Simulation summary

| Crystal | Symmetry | System | Functional | Remark | Result |
|---|---|---|---|---|---|
| CsSn$_{2}$Br$_{5}$ | I4/mcm | -1.5% strain applied along the [110] axis | r²SCAN | - | energy relative to the unstrained cell 0.699 meV/atom; uniaxial stress, positive in tension -0.385 GPa |
| Mn$_{6}$S$_{4}$SeTe | Cm | +0.5% strain applied along the [001] axis | SevenNet-0 (machine-learned potential) | not the ground state | energy relative to the unstrained cell 0.083 meV/atom; uniaxial stress, positive in tension 0.219 GPa |
| Ag$_{3}$PSe$_{4}$ | Pmn2$_{1}$ | biaxially strained by +3% in the (001) plane, cell otherwise fixed | PET-OMat-S+D3(BJ) (machine-learned potential) | - | energy relative to the unstrained cell 13.09 meV/atom; mean in-plane stress, positive in tension 2.752 GPa |
| hexagonal La2O2S | P-3m1 | +1.5% biaxial strain in the (0001) plane | PBEsol | - | energy relative to the unstrained cell 4.889 meV/atom; mean in-plane stress, positive in tension 2.662 GPa |
| Y2NiPdAs2 | Pmc21 | +0.8% uniaxial strain along [010] | PET-OMAD-S (machine-learned potential) | - | energy relative to the unstrained cell 0.544 meV/atom; uniaxial stress, positive in tension 1.157 GPa |
| AgCuPS$_{4}$ | I$\bar{4}$ | biaxially strained by +1.5% in the (001) plane, cell otherwise fixed | r²SCAN | - | energy relative to the unstrained cell 2.583 meV/atom; mean in-plane stress, positive in tension 1.379 GPa |
| PdSnTeSe$_{3}$ | P2$_{1}$ | -1% strain applied along the [010] axis | r²SCAN | - | energy relative to the unstrained cell 0.529 meV/atom; uniaxial stress, positive in tension -0.659 GPa |
| Hg2Zn3S5 | R3m | -3% uniaxial strain along [1-100] | r²SCAN | - | energy relative to the unstrained cell 3.974 meV/atom; uniaxial stress, positive in tension -1.887 GPa |
| Ca4GeTe2S3 | C2 | -0.8% uniaxial strain along [100] | PBEsol | - | energy relative to the unstrained cell 0.423 meV/atom; uniaxial stress, positive in tension -0.657 GPa |
| Pd$_{4}$Ag | R$\bar{3}$m | +2% strain applied along the [11$\bar{2}$0] axis | EAM (force field) | - | energy relative to the unstrained cell 2.096 meV/atom; uniaxial stress, positive in tension 2.079 GPa |
| MoCr5AlGa | Pmm2 | +1.2% biaxial strain in the (001) plane | PET-MAD-S 1.6 (machine-learned potential) | - | energy relative to the unstrained cell 4.482 meV/atom; mean in-plane stress, positive in tension 4.748 GPa |
| Sc2Ru3Co | R-3m | -1% uniaxial strain along [0001] | PBEsol | - | energy relative to the unstrained cell 1.213 meV/atom; uniaxial stress, positive in tension -2.460 GPa |
| InGa$_{3}$N$_{4}$ | R3m | [0001], [1$\bar{1}$00] shear strain component = +3% | GFN1-xTB (tight binding) | - | energy relative to the unstrained cell 1.604 meV/atom; shear stress 1.240 GPa |
| Ba$_{2}$GeSe$_{4}$ | P2$_{1}$/m | +3% (100) biaxial strain | PET-OMAD-S (machine-learned potential) | - | energy relative to the unstrained cell 6.233 meV/atom; mean in-plane stress, positive in tension 1.101 GPa |
| Ru3Ni3Ge2Si2 | Cm | +1% biaxial strain in the (010) plane, other dimensions held | SevenNet-l3i5 (machine-learned potential) | - | energy relative to the unstrained cell 2.601 meV/atom; mean in-plane stress, positive in tension 2.875 GPa |
| O3-sodium cobalt oxide | R$\bar{3}$m | -1% strain applied along the [1$\bar{1}$00] axis | WC | - | energy relative to the unstrained cell 0.799 meV/atom; uniaxial stress, positive in tension -2.752 GPa |
| W$_{2}$TiMoS$_{8}$ | P3m1 | +1.6% (0001) biaxial strain | r2SCAN+rVV10 | - | energy relative to the unstrained cell 7.735 meV/atom; mean in-plane stress, positive in tension 4.286 GPa |
| ilmenite-type lithium niobate | - | +0.75% strain applied along the [1$\bar{1}$00] axis | r²SCAN | - | energy relative to the unstrained cell 0.252 meV/atom; uniaxial stress, positive in tension 1.182 GPa |
| ScWMo$_{4}$ | C2/m | +1% strain applied along the [001] axis | PET-MAD-S 1.6 (machine-learned potential) | - | energy relative to the unstrained cell 1.241 meV/atom; uniaxial stress, positive in tension 2.467 GPa |
| Zn$_{2}$Ga$_{3}$AlO$_{8}$ | R$\bar{3}$m | [1$\bar{1}$00], [0001] shear strain component = +1.8% | r²SCAN | - | energy relative to the unstrained cell 0.952 meV/atom; shear stress 1.511 GPa |
| CoMn | P3m1 | +2.4% biaxial strain in the (10-10) plane, other dimensions held | MEAM (force field) | - | energy relative to the unstrained cell 14.57 meV/atom; mean in-plane stress, positive in tension 7.870 GPa |
| SnSi4Ge5 | Imm2 | +2.25% shear strain between [100] and [001] | r²SCAN | - | energy relative to the unstrained cell 2.442 meV/atom; shear stress 1.524 GPa |
| Ag$_{7}$Ga$_{2}$ | P$\bar{3}$m1 | +1% strain applied along the [0001] axis | SevenNet-0 (machine-learned potential) | - | energy relative to the unstrained cell 0.319 meV/atom; uniaxial stress, positive in tension 0.556 GPa |
| ZrSeS | P$\bar{4}$m2 | uniaxial [100] strain of +1%, laterally clamped | GFN1-xTB (tight binding) | - | energy relative to the unstrained cell 0.362 meV/atom; uniaxial stress, positive in tension 0.470 GPa |
| mercurous iodide | I4/mmm | biaxially strained by -3% in the (001) plane, cell otherwise fixed | vdW-DF-cx | doubtful: it relaxed to a cell whose proportions differ from the given one's by over 8% | energy relative to the unstrained cell 10.79 meV/atom; mean in-plane stress, positive in tension -1.952 GPa |
| HfCuIn | P$\bar{6}$2m | biaxially strained by +1.5% in the (0001) plane, cell otherwise fixed | PET-OMat-S (machine-learned potential) | - | energy relative to the unstrained cell 6.560 meV/atom; mean in-plane stress, positive in tension 3.708 GPa |
| yttrium sulfide | Fddd | +1% (001) biaxial strain | CHGNet 0.3.0 (machine-learned potential) | - | energy relative to the unstrained cell 1.017 meV/atom; mean in-plane stress, positive in tension 0.590 GPa |
| β-lead dioxide | - | +3% (001) biaxial strain | CHGNet 0.3.0 (machine-learned potential) | - | energy relative to the unstrained cell 8.176 meV/atom; mean in-plane stress, positive in tension 2.604 GPa |
| Zr$_{3}$HfO$_{8}$ | Pmm2 | [100], [010] shear strain component = +4.5% | PET-OMat-S+D3(BJ) (machine-learned potential) | - | energy relative to the unstrained cell 11.75 meV/atom; shear stress 7.394 GPa |
| SiC$_{2}$N$_{4}$ | Pn$\bar{3}$m | +2% (001) biaxial strain | CHGNet 0.3.0 (machine-learned potential) | - | energy relative to the unstrained cell -0.725 meV/atom; mean in-plane stress, positive in tension -0.302 GPa |
| CaOF | C2/m | +2.4% biaxial strain in the (001) plane | r²SCAN | - | energy relative to the unstrained cell 6.615 meV/atom; mean in-plane stress, positive in tension 3.283 GPa |
| HfZr$_{3}$Mo$_{2}$Si$_{4}$ | Amm2 | +1% (001) biaxial strain | PET-OMAD-S (machine-learned potential) | - | energy relative to the unstrained cell 3.011 meV/atom; mean in-plane stress, positive in tension 2.866 GPa |